{"formula": "tetragonal ThP2S6", "sg": "P42/m, No. 84", "case": "V_{P}× defect, 36-atom simulation cell, with respect to the elemental phases", "xc": "r2SCAN+D3(BJ)-ATM", "formation energy [eV]": 3.14}
{"formula": "Hf3Ni4Si4", "sg": "Immm", "case": "neutral Hf vacancy (12-fold site), 33-atom cell, from the pure elements", "xc": "PET-OMat-S (machine-learned potential)", "formation energy [eV]": 3.68}
{"formula": "Cd5S2Se3", "sg": "I-4m2", "case": "neutral S vacancy, 30-atom cell, from the pure elements", "xc": "DFT-PBEsol", "formation energy [eV]": 2.78}
{"formula": "hexagonal InN", "case": "V_{In}× defect, In-rich limit, 36-atom supercell", "xc": "r2SCAN+rVV10", "remark": "doubtful: it includes the strain energy of another functional's geometry", "formation energy [eV]": 6.65}